Simulation summary

formula, symmetry, functional, remark, relative energy vs. Pm-3 ordering [meV per atom]
Nb6PdGa, P3, SCAN+rVV10, doubtful: it includes the strain energy of another functional's geometry, -26.55
V6CrGe, P-3, vdW-DF3-opt1, doubtful: it includes the strain energy of another functional's geometry, -3.711
Ti6PdSn, P3, hybrid DFT (HSE06), doubtful: it includes the strain energy of another functional's geometry, -16.58
RbRaF6, P-3, DFT (r2SCAN), -, -93.39